First-principles data

## calcite-type scandium borate
r2SCAN results
calculated density: 3.44 g/cm³
ΔE vs. competing phases: -24 meV/atom
cohesive energy: 7.00 eV atom⁻¹
expt.: density = 3.45 g/cm³ (calcite type)

## LiMgGeOsO6 [Pnn2]
r2SCAN results
calculated density: 6.42 g/cm³
cohesive energy: 5.12 eV atom⁻¹

## intermetallic MgCo3Zn2 [P-62m]
r2SCAN results
calculated density: 7.22 g/cm³
ΔE vs. competing phases: 184 meV/atom
cohesive energy: 3.04 eV atom⁻¹
Fermi-level density of states: 0.76 per eV per atom

## VOSe [P1]
r2SCAN+rVV10 results
calculated density: 5.13 g/cm³
ΔE vs. competing phases: 90 meV/atom
cohesive energy: 5.20 eV atom⁻¹
Fermi-level density of states: 0.25 per eV per atom

## yttrium niobium carbide (YNb3C3) [P42/mnm]
r2SCAN results
calculated density: 6.76 g/cm³
ΔE vs. competing phases: -14 meV/atom
cohesive energy: 7.26 eV atom⁻¹
Fermi-level density of states: 0.25 per eV per atom

## zinc indium telluride [I-42m]
r2SCAN+rVV10 results
calculated density: 5.69 g/cm³
cohesive energy: 2.90 eV atom⁻¹
expt.: ZnIn2Te4 (β, chalcopyrite type): density = 5.82 g/cm³

## Ca4Nd4Cu3Al2O16 [I4/mmm]
r2SCAN results
calculated density: 5.90 g/cm³
ΔE vs. competing phases: 38 meV/atom
Fermi-level density of states: 0.00 per eV per atom

## manganese selenide (Mn7Se8) [C2/m]
r2SCAN results
calculated density: 5.56 g/cm³
ΔE vs. competing phases: 33 meV/atom
cohesive energy: 3.71 eV atom⁻¹
Fermi-level density of states: 0.40 per eV per atom

## BiSbSe3 [P21/m]
r2SCAN+rVV10 results
calculated density: 6.42 g/cm³
ΔE vs. competing phases: 34 meV/atom
cohesive energy: 3.02 eV atom⁻¹

## indium titanium nitride (InTi3N3) [Pmmn]
r2SCAN results
calculated density: 5.86 g/cm³
ΔE vs. competing phases: 99 meV/atom
cohesive energy: 5.97 eV atom⁻¹
Fermi-level density of states: 0.39 per eV per atom

## BaTi8O16 [C2/c]
r2SCAN+U results
calculated density: 4.20 g/cm³
ΔE vs. competing phases: 3 meV/atom

## Mg6Bi3As [R-3]
r2SCAN results
calculated density: 4.78 g/cm³
ΔE vs. competing phases: 42 meV/atom
cohesive energy: 2.40 eV atom⁻¹